## Ti2VW (Fm-3m)
r2SCAN results
largest local moment: 1.97 μ_B
μ0M: 0.54 T
absolute value of the spin polarization at EF: 1 %
E(lowest non-FM order) − E(FM): 24 meV per magnetic atom